Simulation summary

When α-Ti₃AlC₂ (+4.5% [11̄00]/[0001] shear strain) is calculated with PET-OMat-S (machine-learned potential), the total energy per atom referenced to zero strain is 8.994 meV/atom and the τ is 4.871 GPa.
When SrFeAlSe₄ (P4/nbm) (at 3 GPa) is calculated with AM05, the magnetization M is 0.66 μB per atom.
We ran DFT-HSE06 on SrMgPd₂Zn (I4̄m2) and found that its bulk modulus K is 62 GPa.
We ran DFT-PBEsol on wurtzite-derived BeSiN₂ ((001) in-plane biaxial strain of +0.75%) and found that its hole effective mass (harmonic mean over directions) is 0.737 m_0, its total energy per atom referenced to zero strain is 1.593 meV/atom and its direction-averaged in-plane stress σ_ip (positive for tension) is 4.211 GPa.